We ran r2SCAN+U shifted to the HSE06 gap on K2NaNiF6 [I4/mmm] and found that its computed offset of the absorption onset above the band gap is 0.08 eV, its direct-transition absorption onset at α = 10 × 10⁴ cm⁻¹ is 5.43 eV and its ideal PCE at 0.5 μm absorber thickness (direct transitions only) is 2.3 %.